DFT results

ZnO:Nb (P6₃mc) with [Nb] = 5.9×10²⁰ cm⁻³ (1.39% of Zn sites), dopants neutral and periodically arranged, cell fixed at undoped r2SCAN, Wyckoff site symmetry m, no SOC / LAK on r2SCAN geometries (remark: not checked against measurements; another form is close in energy, and other methods may prefer it) / mean energy of the second-lowest majority-spin Nb d level in the conduction band relative to the VBM 2.80 eV / bottom of the second-lowest majority-spin Nb d level in the conduction band above the valence band edge 2.79 eV / top of the second-lowest majority-spin Nb d level in the conduction band above the valence band edge 2.81 eV / filling of the second majority-spin Nb d level counted up from the lowest, in the conduction band 3 % / Nb projection of the second-lowest majority-spin Nb d-like band in the CB 75 %